1. WC-type MoP, Se-on-P substitution (SeP), 5.56% Se-doped, under -0.8% (0001) epitaxial strain: DFT (PBE) unit-cell edge length a 3.215 angstrom, c 3.221 angstrom, average distance from the dopant site to its 6 nearest neighbors 2.509 angstrom, relative variation of the volume per atom 0.378 %
2. cubic ordered Cd$_{0.75}$Zn$_{0.25}$S (P-43m), neutral missing Cd atom (VCd), 32-atom simulation cell: DFT (r2SCAN) (remark: doubtful: the moment doesn't fit the electron count, so bands are partly filled on this k-mesh) net magnetic moment of the simulation cell (spin only) 0.898 μB, largest local magnetic moment (spin contribution) 0.114 μB
3. orthorhombic GePb$_3$C$_3$Sn (Pmm2): DFT (r2SCAN) heat of formation 1.06 eV/atom
4. monoclinic BiSbS$_3$ (Cm): PBE+D3(BJ) heat of formation -0.37 eV/atom
5. monoclinic Ga$_4$Al$_4$P$_5$As$_3$ (Cm): HSE06@PBE calculated largest energy gap near the Fermi level 1.960 eV, calculated E$_{LUMO}$ − E$_{HOMO}$ 1.960 eV
6. CsI (Fm-3m), (110) surface, 16.7 Å film: MACE-MPA-0 (machine-learned potential) surface energy 0.18 J/m2
7. HgSiN2 (P3m1), (11-20) surface, 7.8 Å film: PET-OMat-S (machine-learned potential) (remark: doubtful: the cells may differ in a second way, such as a distortion that only some of them made, so their differences needn't come from the stated change) surface energy -0.68 J/m2
8. tetragonal LiVF$_4$(110) surface (I4$_1$/a), film 6.9 angstroms in thickness: DFT (PBE) net magnetic moment μ 0.33 μB per atom
9. YScInN3, (010) film, about 7 Å thick (on the ordered crystal's own axes), with Ga for the outermost Y: DFT (PBE) E$_{vac}$ − E$_{CBM}$ 4.26 eV
10. tetragonal Mg$_2$SnZnO$_4$(110) surface (I4mm), film 6.5 angstroms in thickness: SevenNet-l3i5 (machine-learned potential) surface energy 0.25 J/m2
11. In3P2As (P-3m1): DFT (PBEsol) density of states N(E) averaged over approximately E$_F$ ± 0.4 eV 0.448 states/eV per atom, G$_{Hill}$ 37.52 GPa, E$_{VRH}$ 97.52 GPa, C$_{11}$ 129.8 GPa, C$_{12}$ 52.21 GPa, C$_{13}$ 62.32 GPa
12. As2S3 (P-1), sheet, 1 layer: DFT (LDA) (remark: doubtful: it includes the strain energy of another functional's geometry) cleaving energy 0.25 J/m2
13. CuPt-ordered InAlP2 (R3m), (11-20) surface, 8.1 Å film: LAK (remark: doubtful: it includes the strain energy of another functional's geometry) surface energy 0.82 J/m2
14. B19 WIr (Pmma), (001) surface, 19.4 Å film: DFT (PBE) workfunction 5.07 eV
15. Pb2SnSe3 (P-3m1): MACE-MPA-0 (machine-learned potential) heat of formation -0.53 eV/atom
16. orthorhombic Se (Pbam), substitutional S (SSe), site fraction 1/32: RPBE (remark: doubtful) density of states N(E) averaged over approximately E$_F$ ± 0.4 eV 0.433 states/eV per atom
17. cubic Si$_4$Ge$_3$C (P-43m): GFN1-xTB (tight binding) density of states N(E) averaged over approximately E$_F$ ± 0.4 eV 0.168 states/eV per atom, max. Γ phonon freq. (computed cell) 428.6 cm^-1, energy relative to the composition-weighted average of SiGe and SiC in their F-43m forms 138.2 meV atom⁻¹
18. GaAlP2 (Cm): SevenNet-l3i5 (machine-learned potential) heat of formation -0.54 eV/atom
19. tetragonal NbMoCr$_2$N$_2$ (P4mm): PET-OMat-S (machine-learned potential) incompressibility 291 GPa
20. tetragonal SnIrO$_4$ (I4$_1$md): MACE-MPA-0 (machine-learned potential) G$_{Hill}$ 73.94 GPa, E$_{VRH}$ 196.5 GPa, C$_{11}$ 339.8 GPa, C$_{12}$ 54.18 GPa, C$_{13}$ 151.9 GPa, C$_{33}$ 351.8 GPa
21. cubic diamond (C), (111) slab, 4.1 Å slab, dangling bonds saturated with H: PBEsol+D3 (remark: doubtful) calculated direct band gap 4.452 eV [expt.: bulk C (diamond, Fd-3m): smallest direct gap 7.3 eV]
22. monoclinic GeSiN$_2$S (Cm): DFT (PBE) harmonic mean of the directional hole effective masses 1.516 m₀
23. Ga$_2$O$_3$, (100)-oriented slab, ~12 Å thick: hybrid DFT (HSE06) calculated E$_g$ 3.78 eV
24. cubic MgLaAuAl (F-43m): PET-OMat-S (machine-learned potential) incompressibility 60 GPa
25. CuPt-ordered Ga2PAs (R3m), (11-20) surface, 5.9 Å film: HSEsol E$_{vac}$ − E$_{CBM}$ 4.82 eV
26. monoclinic Ga$_5$AlP$_2$NAs$_3$ (Pm): DFT (PBEsol) G$_{Hill}$ 45.70 GPa, E$_{VRH}$ 115.6 GPa, max. Γ phonon freq. (computed cell) 526.6 cm^-1, energy relative to the composition-weighted average of Ga$_5$AlP$_3$As$_3$ and Ga$_5$AlN$_3$As$_3$ in their Pm forms 42.33 meV atom⁻¹, Hill-averaged Poisson ratio 0.265, estimated Vickers hardness (empirical correlation) 6.900 GPa
27. TiRuIr2O8 (Pmmm), neutral Ir vacancy (site 1 of 2), 24-atom cell: DFT (PBE) density of states N(E) averaged over approximately E$_F$ ± 0.4 eV 0.553 states/eV per atom, electron spin polarization in an energy window around E$_F$ -6.23 %, net magnetic moment of the simulation cell (spin only) 0.700 μB, largest local magnetic moment (spin contribution) 0.197 μB
28. trigonal NaCrS$_2$(11-20) surface (P-3m1), film 3.5 angstroms in thickness: DFT (PBEsol) average nearest-neighbour interatomic distance 2.384 angstrom, geometric slab thickness excluding atomic radii 2.236 angstrom, closest atom–atom distance 2.257 angstrom
29. monoclinic Mg$_2$ZnCl$_6$ (C2/m), two-dimensional structure, 1 layer thick: PBE+D3(BJ) heat of formation -1.68 eV/atom
30. Pb4Hf2TiSnO12 (I4mm): DFT (LDA) (remark: doubtful: it includes the strain energy of another functional's geometry) energy relative to the composition-weighted average of Pb$_2$HfTiO$_6$ and Pb$_2$HfSnO$_6$ in their P4mm forms -0.837 meV atom⁻¹
31. 2H-VS$_2$: PBE+D3(BJ) V/N 16.5 Å³/atom
32. trigonal Ta$_2$TiC$_3$ (P-3m1): DFT (PBE) calculated E$_g$ 0.00 eV